Simulation summary

ordered SnS1.25Se0.75 (Cm), Cm order with 46% unlike pairs; r2SCAN+D3(BJ) (remark: doubtful: it includes the strain energy of another functional's geometry); energy relative to the Cm order with 33% unlike pairs -4.246 meV/atom